{"formula": "Ti3NbSi2", "sg": "Cmcm", "xc": "PET-OMat-S (machine-learned potential)", "bulk modulus K [GPa]": 152}
{"formula": "MgMn3SSe3", "sg": "P3m1", "xc": "PBEsol", "bulk modulus K [GPa]": 53}